Simulation summary

Formula & Space group & Functional & Remark & E_form [eV per atom] \\
\hline
BaSrCa8 & P4/m & GGA-PBE & doubtful: it includes the strain energy of another functional's geometry & 0.02 \\
PtInGa & F-43m & PET-OMat-S (machine-learned potential) & - & -0.48 \\
MgTiB4 & Immm & GGA-PBE & - & -0.53 \\
Ca₄BiSbO & Cmcm & SevenNet-0 (machine-learned potential) & - & -1.59 \\
Al3PAsSb & P3m1 & DFT-LDA & - & -0.37 \\
In4SbAs3 & P-43m & PBE+D3(BJ) & - & -0.13 \\
Ag₂LuB₆ & Cmmm & PET-OMAD-S (machine-learned potential) & - & 0.14 \\
RbSn3 & P63/mmc & GGA-PBEsol & - & -0.16 \\
Sn3GeO8 & I-42m & GGA-PBEsol & - & -1.63 \\
Al₅InP₃As₃ & Pm & GGA-PBEsol & - & -0.44 \\
Sr₂VTaO₆ & P4/mmm & GGA-PBEsol & doubtful: it includes the strain energy of another functional's geometry & -2.96 \\
InGa₃Te₄ & I4̄2m & MACE-MPA-0 (machine-learned potential) & - & -0.26 \\